[DD-PBE0] one added water molecule (whole or as two hydroxyls) in amorphous InGaZnO4 (cooled at 270 K/ps), at a site beside a void where it rests at charge 0 as two hydroxyls, with O bonded to Ga at 1.88 Å, In at 2.14 Å, and O bonded to Ga at 1.90 Å, In at 2.24 Å (remark: a learned potential made the glass; not checked against measurements, and a related check on crystals missed; one site in one model; includes a lasting rearrangement of the glass): energy as two hydroxyls less that as the whole molecule = -0.44 eV
[rev-vdW-DF2] an adlayer of MeCp on Rh(111), 1.57 nm² cell: work function (0.6 per nm²) = 4.72 eV, mean Bader charge per adsorbate (0.6 per nm²) = -0.10 e, work function (1.3 per nm²) = 4.22 eV, mean Bader charge per adsorbate (1.3 per nm²) = -0.16 e, work function (1.9 per nm²) = 3.85 eV, mean Bader charge per adsorbate (1.9 per nm²) = -0.21 e
[DFT (PBEsol)] amorphous-phase NiSi, liquid-quenched (remark: a learned potential made the glass): shortest distance from Ni to the nearest Ni = 2.37 Å, shortest distance from Ni to the nearest Si = 2.15 Å, shortest distance from Si to the nearest Si = 2.30 Å
[RPBE//rev-vdW-DF2] reaction Ru(dmpd)2* → Ru(dmpd)* + dmpd* on Ru(10-11), dmpd: 2,4-dimethylpentadienyl (remark: the path may rise further; only an estimate, as no saddle converged; the reactant is unbound in this method, so this means little): activation barrier from the adsorbed reactant = 0.98 eV
[PBE0-D3(BJ) on r²SCAN+rVV10 geometries] SiO₂ in the amorphous state, reaction Si-O + HF → Si-F + H-O of one molecule with one Si-O bond, for the bond that gave the lowest TS in the search (remark: barely checked against measurements; a learned potential made the glass; probably about 0.2 eV too low, to judge by coupled cluster on molecules): activation barrier (from the molecule's lowest state beside the bond) = 0.89 eV
[DD-PBE0] N on O's site in amorphous In2O3, at an O site originally bonded to In at 2.04 Å, In at 2.05 Å, In at 2.10 Å (remark: a learned potential made the glass; not checked against measurements, and a related check on crystals missed; one site in one model; may include the glass's own relaxation): transition level below conduction band (+1/-1) = 0.35 eV, transition level above valence band (+1/-1) = 2.40 eV
[DFT (PBEsol)] Si(001)-2×1 with adsorbed H on all spectator sites, band of the symmetric Si-H stretch of SiH3 bonded to Ge (mixed with the antisymmetric Si-H stretch of SiH3 bonded to Si; 2 modes per cell) at the reacting site after the step Si2H6(g) → SiH3* + SiH3* (at neighbouring atoms of two dimers in one row (bare Si and bare Ge)), lateral cell size 2.4 nm² (remark: the product may have lower forms): harmonic wavenumber (intensity-weighted mean) = 2135 cm-1
[hybrid DFT (HSE06)] monoclinic hafnium oxide in P2₁/c, cobalt interstitial, charge state 0, total spin 1/2, approximate point group C1: net spin on all the Co atoms = 1.44 electrons, net spin on all the Hf atoms = -0.33 electrons, net spin on all the O atoms = -0.11 electrons
[scalar-relativistic CCSD(T)] technetium–lutetium neutral-atom pair in isolation, lowest state found, head-on (180° c.m. scattering), c.m. energies (remark: not checked against measurements): distance of closest approach (at 10 eV) = 1.551 Å, distance of closest approach (at 30 eV) = 1.369 Å, distance of closest approach (at 100 eV) = 1.139 Å, distance of closest approach (at 300 eV) = 0.926 Å, distance of closest approach (at 1000 eV) = 0.701 Å, distance of closest approach (at 3000 eV) = 0.520 Å
[r²SCAN+rVV10] NH2 adsorbed on amorphous Si3N4 with 4.3 NH2 and 4.3 NH per nm², molecular adsorption, coverage 0.86 nm⁻² (remark: not checked against measurements; one small patch, and a learned potential made the glass; the surface is metastable, as it has a lower form; a bond of the surface opens): adsorption energy (negative if bound) = -1.80 eV
[r²SCAN+rVV10] amorphous Al₂O₃ with a surface OH density of 7.2 nm⁻², surface Al atom (bonded to 4 O, and to N of the adsorbate; 1.5 Å below the adsorbate-free surface's top heavy atom) beside intact adsorbed NH, surface concentration Γ = 0.90 nm⁻² (remark: one small patch, and a learned potential made the glass; the surface is metastable, as it has a lower form; at best metastable, as a reacted form is lower; a bond of the surface opens): shortest bond length Al-O = 1.74 Å, longest bond length Al-O = 1.85 Å, bond length Al-N (to the adsorbate) = 2.07 Å
[scalar-relativistic CCSD(T)] nickel–rhenium neutral-atom pair in isolation, lowest state found, head-on (180° c.m. scattering), c.m. energies (remark: not checked against measurements; lacks spin-orbit coupling, which matters here; less sure, as one determinant describes the pair poorly): distance of closest approach (at 1 eV) = 1.814 Å, distance of closest approach (at 3 eV) = 1.702 Å, distance of closest approach (at 100 eV) = 1.067 Å
[B2GP-PLYP-D3(BJ)//ωB97X-D3(BJ)] gas-phase dissociative electron attachment e⁻ + VO(OMe)3 → V(OMe)3⁻ + O (remark: not checked against measurements): thermochemical threshold energy at 0 K = 6.31 eV
[ωB97M-V without VV10//ωB97X-D3(BJ)] gaseous SiF2(OSiMe3), name: difluoro(trimethylsiloxo)silicon (remark: not checked against measurements): mean static electronic polarizability = 13.5 Å³
[rev-vdW-DF2] SiHOH(ads) on Mo(111): shortest bond from adsorbate O to surface Mo = 2.25 Å, shortest bond from adsorbate Si to surface Mo = 2.52 Å, shortest bond from adsorbate H to surface Mo = 1.90 Å, O-H bond length within the adsorbate = 0.98 Å, O-Si bond length within the adsorbate = 1.79 Å, Si-H bond length within the adsorbate = 1.68 Å
[r²SCAN-D4//ωB97X-D3(BJ)] gas-phase ion-pair formation e⁻ + Si(OMe)3(OEt) → Si(OMe)3⁺ + OEt⁻ + e⁻ (remark: not checked against measurements): thermochemical threshold energy at 0 K = 9.66 eV
[r²SCAN+rVV10] HfOF₂ (amorphous), reaction Hf(CH3)2* + F* + Al(CH3)3(g) → Hf(CH3)3* + AlF(CH3)2(g) at a top Hf atom (originally bonded to 6 F), lateral cell area of 1.39 nm² (remark: not checked against measurements; one site of one small amorphous model): reaction energy of the ligand's uptake = 0.50 eV
[LC-ωPBE-D3(BJ)/SMD//B3LYP-D4] Si–O bond cleavage in Si(OH)₃-OSn(OH)₃ (tin silicate cluster model) by HF with H₃O⁺ in aqueous solution, extra explicit H2O: 3, etchant: 1 mol/L, preassociated, mechanism: associative (remark: this method missed its lab check; the change with temperature is unreliable; the metal has fewer neighbors than in many solids, so may react far more easily than its film; the metal may hold too few waters; forms with a further bridge, which can be much lower, were left out): log10 of the Eyring rate per bond in s⁻¹ (80 °C, 1 mol/L of preassociated etchant) = 5.7
[B2GP-PLYP-D3(BJ)//ωB97X-D3(BJ)] gas-phase dissociative ionization e⁻ + GeMe2F2 → GeMe2F⁺ + F + 2 e⁻ (remark: not checked against measurements): thermochemical threshold energy at 0 K = 12.72 eV
[a collision-limit estimate on CCSD(T)//PBE0-D3(BJ)] gas-phase reaction ReI(CO)5 → Re(CO)5 + I (remark: not checked against measurements): log10 of an upper bound on the high-pressure rate constant in s⁻¹ (200 °C) = -13.0, log10 of an upper bound on the high-pressure rate constant in s⁻¹ (300 °C) = -7.7, log10 of an upper bound on the high-pressure rate constant in s⁻¹ (400 °C) = -4.1